Simulation summary

We ran PBEsol on substitutional cobalt on the copper site (Co(Cu)) (next to 10 Cu and 2 Ge) in Cu8Ge (I4/mmm) (1 in 24) and found that its density of states within about 0.4 eV of the Fermi level is 0.372 states/eV per atom and its spin polarisation near the Fermi level is -6.36 %. When substitutional nickel on the iridium site (Ni(Ir)) (site 2 of 2) in SrIr2P2 (P32) (1 in 18) is calculated with r2SCAN+rVV10, the substitution energy is 0.7 eV. We ran rev-vdW-DF2 on a freestanding sheet of ordered W0.5Mo0.5S1.5Te0.5 (Pm) (2 layers) and found that its cleavage energy is 0.4 J/m2. When the Y4AlCl5 (010) surface (C2/m) (7.5 Å film) is calculated with AM05, the ionization energy is 2.6 eV. We ran r2SCAN on substitutional selenium on the nitrogen site (Se(N)) (site 2 of 3) in SrZnC2N4 (P21/m) (1 in 16) (remark: doubtful: the cell isn't fully relaxed) and found that its substitution energy is 2.5 eV. When ScNbPt2Sn2 (Pmn21) is calculated with r2SCAN, the volume is 21 Å³/atom. We ran r2SCAN on TaPd (P4/mmm) and found that its density of states within about 0.2 eV of the Fermi level is 0.733 states/eV per atom and its mean Fermi velocity is 5.512 10⁵ m/s. We ran HSEsol on a neutral tellurium vacancy defect (Vac(Te)) (site 2 of 4) in a sheet of ordered W0.25Mo0.75SeTe (72-atom cell) (remark: doubtful) and found that its electron affinity is 4.4 eV. We ran r2SCAN on the Ti4Ru5Al (101) surface (P4/mmm) (11.9 Å film) and found that its mean distance to the nearest neighbour is 2.519 Å, its distance between the film's outermost nuclei is 11.19 Å and its shortest distance between two atoms is 2.407 Å. When Fe3CoB2 (Fmm2) is calculated with r2SCAN, the density of states within about 0.4 eV of the Fermi level is 0.534 states/eV per atom, the spin polarisation near the Fermi level is -54.76 %, the largest spin moment on one atom is 2.566 μB and the energy of mixing from Fe2B and Co2B in the I4/mcm structure is -5.255 meV/atom. We ran r2SCAN on the Cr2SbTe6 (11-20) surface (P-31m) (7.0 Å film) (remark: not the ground state; doubtful) and found that its surface energy is 0.4 J/m2. We ran r2SCAN+D3(BJ) on a freestanding sheet of MgMn2O8 (P-3m1) (1 layer) and found that its ionization energy is 8.7 eV. When the (100) surface of Zn5S2SeTe2 (I-4m2) (4.0 Å film) is calculated with r2SCAN+rVV10, the ionization energy is 5.3 eV. When a neutral gold vacancy defect (Vac(Au)) (site 2 of 3) in Au5Cu3 (Cmmm) (32-atom cell, Au-rich) is calculated with rev-vdW-DF2 (remark: doubtful: it includes the strain energy of another functional's geometry), the defect formation energy is 1.0 eV. When La2YScO6 (R3) is calculated with mTASK, the mean electron mass is 1.71 m_e. When the BaNbRhO6 (11-20) surface (P312) (7.9 Å film) is calculated with HSE06, the largest spin moment on one atom is 0.381 μB.